Calculated properties

a free-standing (111) film of 5 cation layers cut from polar orthorhombic (Pca21) HfO2, polar axis c, with 1 × (F⁻ added on the positive face and H⁺ added on the negative face) per 45 Å² cell / PBEsol on r²SCAN+rVV10 geometries (remark: not checked against measurements; sensitive to the arrangement of H) / vacuum level difference between the polar faces (positive minus negative): 1.36 eV
free-standing Hf0.5Zr0.5O2 slab (parent phase: polar orthorhombic Pca21, orientation: (011), cation layers: 8), Ps along c, interleaved Hf and Zr atomic layers, each surface carrying 4 H2O and the positive one donating 1 H⁺ to the negative one, counts per 37 Å² cell / r²SCAN on r²SCAN+rVV10 geometries (remark: not checked against measurements; some molecules are loosely bound and turn easily; sensitive to the arrangement of H) / vacuum level difference between the polar faces (positive minus negative): 1.26 eV
free-standing ZrO2 slab (parent phase: polar orthorhombic Pca21, orientation: (001), cation layers: 6), [001] polar axis, two-sided HCl adsorption, 1 per side per 27 Å² cell, sides defined by the as-cut polarization / HSE06 on r²SCAN+rVV10 geometries (remark: not checked against measurements; the film left that phase as it relaxed, and what it became depends on the search; sensitive to the arrangement of H) / vacuum level difference between the polar faces (positive minus negative): -0.28 eV